We ran rev-vdW-DF2 on the band of the bend of OH bonded to Si (mixed with the Si-O stretch of OH bonded to Si; motion of the slab's own bonds; the lower in wavenumber of 2 such; 3 modes per cell) at the reacting site after the step B-O-H* + HfCl4 → B-O-HfCl3* + HCl (earlier: BCl3 binds at O-H and loses Cl as HCl, then H2O replaces the grafted group's Cl with OH, releasing HCl (twice)) on (101) surface of α-cristobalite SiO₂ with 4.9 Q³ silanols/nm² (cell area 1.6 nm²) (remark: not checked against measurements; the product may have lower forms) and found that its IIR per cell (E ⊥ surface) is 200 km/mol.
When the band of the bend of CH bonded to two C and Ru (mixed with the bend of CH bonded to two C and two Mo; the 6th highest in wavenumber of 6 such; 4 modes per cell) at the reacting site after the step RuCp2 → Ru(C5H5)* + C5H5* on uncovered (110) face of molybdenum (cell area 1.1 nm²) is calculated with DFT (PBEsol) (remark: not checked against measurements; the product may have lower forms), the IIR per cell (E ⊥ surface) is 48 km/mol.
When the band of the bend of SiH bonded to three Si (6 modes per cell) at the reacting site after the step Si-H* + Mo(NtBu)2(NMe2)2 → Si-Mo(NtBu)2(NMe2)* + HNMe2 on H-terminated Si(100)-(2×1) (one H per dimer atom) (cell area 1.2 nm²) is calculated with r2SCAN+rVV10 (remark: not checked against measurements; the product may have lower forms), the IIR per cell (E ⊥ surface) is 1.0 km/mol.
We ran rev-vdW-DF2 on the band of the symmetric C-H stretch of CH3 bonded to N (mixed with the C-H stretch of CH3 bonded to N; 2 modes per cell) at the reacting site after the step N-H* + Mo(NtBu)2(NMe2)2 → N-Mo(NtBu)2(NMe2)* + HNMe2 on (0001) face of beta-Si₃N₄ carrying 6.0 NH₂ sites and 6.0 NH sites per nm² (cell area 1.5 nm²) (remark: not checked against measurements; the product may have lower forms) and found that its IIR per cell (E ⊥ surface) is 55 km/mol.
When the band of the bend of OH bonded to Ga and In (the 2nd highest in wavenumber of 3 such; one mode per cell) at the reacting site after the step O-H* + AlMe3 → O-AlMe2* + CH4 on amorphous InGaZnO₄ with a surface OH density of 6.9 nm⁻² (cell area 1.2 nm²) is calculated with DFT (PBEsol) (remark: not checked against measurements; one small patch, and a learned potential made the glass; the product may have lower forms; rough, from few k-points), the IR intensity per cell summed over both in-plane directions is 130 km/mol.
When the band of the Mo-N stretch of N bonded to Mo and three Ti (mixed with the symmetric Ti-N stretch of N bonded to Mo and three Ti; one mode per cell) at the reacting site after the step N-H* + MoO2Cl2 → N-MoO2Cl* + HCl on TiN(111) (1 ML NH on the next-layer N sites) (cell area 0.9 nm²) is calculated with DFT (PBEsol) (remark: not checked against measurements; an idealized termination; the product may have lower forms), the IIR per cell (E ⊥ surface) is 78 km/mol.
We ran rev-vdW-DF2 on the band of the bend of CH bonded to two C and Ru (the 2nd highest in wavenumber of 7 such; one mode per cell) at the reacting site after the step Ru(chd)(CO)3 → Ru(chd)(CO)2* + CO (chd = 1,3-cyclohexadiene) on hydroxylated (0001) surface of α-Al₂O₃ at a bridging OH coverage of 15.3 nm⁻² (cell area 1.4 nm²) (remark: not checked against measurements; the product may have lower forms) and found that its IIR per cell (E ⊥ surface) is 0.7 km/mol.